Calculated properties

formula; space group; functional; result
cadmium hafnium nitride (CdHfN₂); P3m1, No. 156; vdW-DF-C09; Debye temperature from elastic constants 299.3 K
platinum sulfide (PtS); F-43m, No. 216; r2SCAN; "DOS within ~0.2 eV of E_F 0.862 states/eV per atom; avg. Fermi velocity v_F 6.255 10⁵ m/s; ΔE (vs. P42/mmc phase) 519.0 meV per atom"
Pd₃SeS₅; R3, No. 146; rev-vdW-DF2; formation energy per atom -0.33 eV atom⁻¹
scandium rhodium palladium boride (Sc₂Rh₄Pd₂B); I4/mmm, No. 139; MACE-MPA-0 (machine-learned potential); wavenumber of the lowest-lying optical phonon at the Brillouin zone centre (negative if imaginary) 90.44 1/cm